First-principles data

With one-shot HSE06 on r2SCAN+rVV10 orbitals and geometries, we obtain for a free-standing (111) film of 6 cation layers cut from polar orthorhombic (Pca21) Hf0.5Zr0.5O2 (polar axis c, Hf and Zr in alternate planes, 1×2 cell, with 2 × (OH⁻ added on the positive face and H⁺ added on the negative face), doped with 2 Y for Hf and 1 O vacancy per 91 Å² cell, dopants in the middle layers) (remark: not checked against measurements) an E_sol (from bixbyite Y2O3, releasing m-HfO2) of 0.609 eV per Y.